{"formula": "orthorhombic HfSi2GeSe8", "sg": "Cmm2", "xc": "DFT-r2SCAN", "formation energy per atom [eV atom⁻¹]": -0.3}
{"formula": "monoclinic BiSbSTeSe", "sg": "Cm", "xc": "rVV10", "formation energy per atom [eV atom⁻¹]": -0.3}
{"formula": "rhombohedral BaIr", "sg": "R-3m", "xc": "DFT-r2SCAN", "formation energy per atom [eV atom⁻¹]": -0.3}
{"formula": "triclinic TiBr2Cl", "sg": "P1", "xc": "r2SCAN+D3(BJ)", "formation energy per atom [eV atom⁻¹]": -1.7}
{"formula": "ZrS2", "sg": "C2/m", "xc": "AM05", "remark": "doubtful: it includes the strain energy of another functional's geometry", "formation energy per atom [eV atom⁻¹]": -1.4, "lab value": "ZrS2 (hexagonal, P-3m1): formation enthalpy = -577.4 kJ/mol (298 K)"}
{"formula": "tetragonal ZrNbZn6", "sg": "P4/mmm", "xc": "DFT-PBEsol", "formation energy per atom [eV atom⁻¹]": -0.2}
{"formula": "Y4Fe4BC3", "sg": "I4mm", "xc": "DFT-r2SCAN", "formation energy per atom [eV atom⁻¹]": -0.2}
{"formula": "CdBeSe2", "sg": "Cm", "xc": "mBEEF", "remark": "doubtful: it includes the strain energy of another functional's geometry", "formation energy per atom [eV atom⁻¹]": -0.7}
{"formula": "Cd3STe2", "sg": "Imm2", "xc": "PET-MAD-S 1.6 (machine-learned potential)", "formation energy per atom [eV atom⁻¹]": -0.6}
{"formula": "hexagonal La2Al3Ge", "sg": "P-6m2", "xc": "DFT-r2SCAN", "formation energy per atom [eV atom⁻¹]": -0.7}
{"formula": "SrNaN", "sg": "Cmcm", "xc": "PBEsol+D3(BJ)", "remark": "doubtful: it includes the strain energy of another functional's geometry", "formation energy per atom [eV atom⁻¹]": -0.1}
{"formula": "tetragonal ScMg6Y", "sg": "P4/mmm", "xc": "DFT-PBEsol", "formation energy per atom [eV atom⁻¹]": 0.0}
{"formula": "monoclinic Rb2GeF2Cl4", "sg": "C2/m", "xc": "DFT-PBEsol", "formation energy per atom [eV atom⁻¹]": -1.9}
{"formula": "rhombohedral ordered CdS0.4Se0.4Te0.2", "sg": "R3m", "xc": "PET-OMat-S (machine-learned potential)", "formation energy per atom [eV atom⁻¹]": -0.4}
{"formula": "trigonal RbNaZnF6", "sg": "P312", "xc": "WC", "remark": "doubtful: a missing or small moment may come from starting with too little spin, or none", "formation energy per atom [eV atom⁻¹]": -1.9}
{"formula": "tetragonal ScRhCu2", "sg": "P4/mmm", "xc": "MS-B86bl", "formation energy per atom [eV atom⁻¹]": -0.4}